We ran r²SCAN on LiMgCd (Cmcm) and found that its atomic volume is 19.4 Å^3/atom. When Li2IrSb (F-43m) is calculated with r²SCAN, the atomic volume is 15.1 Å^3/atom. When NaGa3 (I-4m2) is calculated with r²SCAN, the atomic volume is 22.5 Å^3/atom. We ran r2SCAN+rVV10 on Ba2HgAs2 (Cmc2_1) and found that its atomic volume is 32.2 Å^3/atom. When CaMgS2 (R-3m) (no spin) is calculated with r²SCAN, the atomic volume is 20.2 Å^3/atom. We ran r²SCAN on Li6InSb (P4/mmm) and found that its atomic volume is 18.0 Å^3/atom. When YNi2B2C (I4/mmm) is calculated with r²SCAN, the atomic volume is 10.7 Å^3/atom. When Li2BaTiO4 (I-42m) is calculated with r²SCAN, the atomic volume is 13.3 Å^3/atom. When alpha-ZrNI is calculated with r2SCAN+rVV10, the atomic volume is 24.3 Å^3/atom. We ran r2SCAN+D4 on LiCd2BrCl4 (Cm) and found that its atomic volume is 24.1 Å^3/atom. When Na4RhH4 (I4/m) is calculated with r2SCAN+rVV10, the atomic volume is 13.3 Å^3/atom. When AuSiP (R3m) is calculated with r2SCAN+D4, the atomic volume is 20.0 Å^3/atom.